Simulation summary

Formula  Symmetry  Method  Elastic shear modulus [GPa]  Tensile modulus [GPa]
NaSrCd2GeBi  P2_1/m, No. 11  r2SCAN+rVV10  20  51
Cr-Sn compound CrSn  R3, No. 146  r²SCAN  21  57
Cu8GeSi3O16  P-4m2  r2SCAN+U  62  159
Ac-Co-Ni compound AcCoNi4  P-6m2, No. 187  GGA-PBEsol  57  152